According to r2SCAN meta-GGA, Zr5Pt intermetallic (P4/mmm) has a reflectance (450 nm) of 55 %, a reflectance (550 nm) of 59 %, a reflectance (633 nm) of 61 % and a reflectance (650 nm) of 61 %.
At the r2SCAN meta-GGA level, PdCuP (palladium copper phosphide) (F-43m) shows a reflectance (450 nm) of 14 %, a reflectance (550 nm) of 60 %, a reflectance (633 nm) of 88 % and a reflectance (650 nm) of 90 %.
At the r2SCAN meta-GGA level, WIr intermetallic (P4/mmm) shows a reflectance (450 nm) of 60 %, a reflectance (550 nm) of 55 %, a reflectance (633 nm) of 58 % and a reflectance (650 nm) of 58 %.
At the r2SCAN meta-GGA level, Y3MgZn4 intermetallic (R-3m) shows a reflectance (450 nm) of 53 %, a reflectance (550 nm) of 52 %, a reflectance (633 nm) of 54 % and a reflectance (650 nm) of 53 %.
According to r2SCAN meta-GGA, Cu4Au5Al intermetallic (P4/mmm) has a reflectance (450 nm) of 54 %, a reflectance (550 nm) of 72 %, a reflectance (633 nm) of 81 % and a reflectance (650 nm) of 83 %.
At the r2SCAN meta-GGA level, Zr6MnAu2 intermetallic (P-62m) shows a reflectance (450 nm) of 52 %, a reflectance (550 nm) of 51 %, a reflectance (633 nm) of 54 % and a reflectance (650 nm) of 55 %.
At the r2SCAN meta-GGA level, Ca3GaAlSi2 (calcium gallium aluminum silicide) (Imm2) shows a reflectance (450 nm) of 44 %, a reflectance (550 nm) of 43 %, a reflectance (633 nm) of 43 % and a reflectance (650 nm) of 42 %.
According to r2SCAN meta-GGA, rhombohedral Fe17Pr2 has a reflectance (450 nm) of 52 %, a reflectance (550 nm) of 54 %, a reflectance (633 nm) of 54 % and a reflectance (650 nm) of 55 %.